DFT results

tetragonal ordered ZnS0.5Se0.5 in #115, +1% biaxial strain in the (001) plane; Stillinger-Weber (force field); energy relative to the unstrained structure 1.338 meV per atom; average in-plane normal stress (+ tensile, − compressive) 0.996 GPa
Al8AsP3Sb4 in R3m, +1% uniaxial strain along [11-20]; SevenNet-0 (machine-learned potential); energy relative to the unstrained structure 0.481 meV per atom; applied uniaxial stress (σ > 0 for tension) 0.619 GPa
Pt3PdGeSi3 in Pm, -3% biaxial strain in the (010) plane; PET-OMAD-S (machine-learned potential); energy relative to the unstrained structure 15.47 meV per atom; average in-plane normal stress (+ tensile, − compressive) -5.441 GPa
orthorhombic tantalum pentoxide in #59, +1.5% uniaxial strain along [010], other dimensions held; PET-OMAD-S (machine-learned potential) (remark: doubtful); energy relative to the unstrained structure 3.512 meV per atom; applied uniaxial stress (σ > 0 for tension) 5.381 GPa
MoSe2, sheet, -0.5% uniaxial strain along a shortest lattice vector; PBEsol; energy relative to the unstrained structure 0.303 meV per atom; uniaxial stress as force per unit width (positive for tension) -0.586 N/m
monoclinic Ga6SeS5 in #8, +1% biaxial strain in the (100) plane; SevenNet-l3i5+D3(BJ) (machine-learned potential); energy relative to the unstrained structure 0.734 meV per atom; average in-plane normal stress (+ tensile, − compressive) 0.526 GPa
Fe2Ni4GeSi in P4/mmm, -1% biaxial strain in the (001) plane; PET-OMat-S (machine-learned potential); energy relative to the unstrained structure 0.904 meV per atom; average in-plane normal stress (+ tensile, − compressive) -1.314 GPa
HfZrSn4S12, sheet, +4% uniaxial strain along a shortest lattice vector; PBE; energy relative to the unstrained structure 11.79 meV per atom; uniaxial stress as force per unit width (positive for tension) 2.369 N/m
wurtzite InN in P63mc, -2% biaxial strain in the (10-10) plane; MS2; energy relative to the unstrained structure 8.764 meV per atom; average in-plane normal stress (+ tensile, − compressive) -4.287 GPa
trigonal FePtNi4 in #156, +0.5% biaxial strain in the (0001) plane; EAM (force field); energy relative to the unstrained structure 0.582 meV per atom; average in-plane normal stress (+ tensile, − compressive) 1.587 GPa
rock-salt ZrN in Fm-3m, +3% biaxial strain in the (001) plane, other dimensions held; MACE-MPA-0 (machine-learned potential); energy relative to the unstrained structure 37.03 meV per atom; average in-plane normal stress (+ tensile, − compressive) 14.67 GPa
GeSnS2Se2, nanosheet, +2.4% biaxial strain in its plane; r2SCAN; energy relative to the unstrained structure 12.45 meV per atom; average in-plane stress (tensile positive) 2.161 N/m
rock-salt CaO in Fm-3m, +3% biaxial strain in the (001) plane, other dimensions held; PBE; energy relative to the unstrained structure 17.53 meV per atom; average in-plane normal stress (+ tensile, − compressive) 6.358 GPa
tetragonal Ba2PbHf3O9 in #123, -0.75% biaxial strain in the (110) plane; PET-OMat-S (machine-learned potential); energy relative to the unstrained structure 1.623 meV per atom; average in-plane normal stress (+ tensile, − compressive) -2.419 GPa
rhombohedral CsPt2Se3 in #166, +2% biaxial strain in the (10-10) plane; PET-OMat-S (machine-learned potential); energy relative to the unstrained structure 3.428 meV per atom; average in-plane normal stress (+ tensile, − compressive) 0.888 GPa
HfTa2Mo3C6 in Pm, +3.6% shear strain between [001] and [010]; PET-OMat-S (machine-learned potential); energy relative to the unstrained structure 6.458 meV per atom; σ_shear 5.562 GPa